First-principles data

At the r2SCAN shifted to the HSE06 gap level, RbPuF6 (space group R-3) shows a n_⊥c (λ = 589 nm) of 1.57 and a refractive index along the c axis at 589 nm of 1.60. At the r2SCAN+rVV10 level, Cs2NpO2S2 (space group C2/m) shows a mean Bader atomic volume of cesium of 36.0 Å³, a mean Bader atomic volume of neptunium of 16.4 Å³, a mean Bader atomic volume of oxygen of 16.2 Å³ and a mean Bader atomic volume of sulfur of 33.2 Å³. At the r2SCAN level, Pd3Zn (space group I4/mmm) shows a B_0 of 170 GPa. At the r2SCAN+rVV10 level, C2H12MoN6O4 (space group P21/m) shows an energy above the ground-state hull of 7 meV atom⁻¹, a cohesive energy of the solid of 4.29 eV per atom and a mass density of 2.01 g/cc. At the r2SCAN level, PrNi12B6 (space group Cmc21) shows a formation enthalpy of -0.40 eV per atom. At the r2SCAN level, SrCoSi2 (space group R-3m) shows a Co–Si nearest-neighbor distance of 2.33 Å and a Sr–Si nearest-neighbor distance of 3.19 Å. At the r2SCAN level, NaRaH3 (space group Pm-3m) shows a calculated smallest valence-to-conduction band separation at the same k-point of 3.48 eV and a calculated E_g^SOC of 2.83 eV. According to r2SCAN, Sc4CuAu2Ga (space group R-3m) has a ħω_p (intraband, unscreened) of 4.65 eV, a minimum unscreened plasma energy over polarizations of 4.55 eV, a lowest bulk plasmon energy of 12.82 eV, a total solar absorptance of an opaque surface of 47 %, a visible transmittance T_vis at a film thickness of 10 nm of 39 % and a bandwidth of hyperbolic dispersion of 0.00 eV. At the r2SCAN level, Ti3Ni2Ga4 (space group C2/m) shows a formation enthalpy of -0.53 eV per atom. At the r2SCAN+rVV10 level, Ba2TeS (space group P63/mmc) shows an energy offset between the first and second valence bands of 0.00 eV. At the r2SCAN level, TlYO3 (space group R-3) shows an electron DOS mass m_de of 0.40 m_e, a conduction-band effective DOS at 300 K of 6.2e+18 per cm³, an E_CB2 − E_CB1 of 2.29 eV, a m_h* of 3.2 m_e, a valence-band density-of-states effective mass of 12 m_e and a valence band effective density of states N_v at 300 K of 1.1e+21 per cm³. At the r2SCAN+U level, Sr2NbMoO6 (space group C2/m) shows a niobium 4d occupation number per atom of 2.6, a normalized first moment of the occupied Nb 4d projected density of states about the VBM of -5.43 eV, a molybdenum 4d occupation number per atom of 4.1, a normalized first moment of the occupied Mo 4d projected density of states about the VBM of -3.27 eV, an oxygen 2p occupation number per atom of 5.1 and a normalized first moment of the occupied O 2p projected density of states about the VBM of -4.01 eV.